Computed values

Calculations on an O vacancy with added N near the interface of amorphous HfO2 on amorphous Al2O3 (0.1 Å into the amorphous Al2O3 from interface 1) with r²SCAN (remark: one site in one model; shallow levels aren't counted; the defect moves or rebonds away from this site; includes a wider rearrangement of the stack; its depth differs with its charge) yield an equilibrium trap charge state with EF at Ev of a-HfO2 of 4 e and a q(EF = E_CBM), a-HfO2 of -1 e.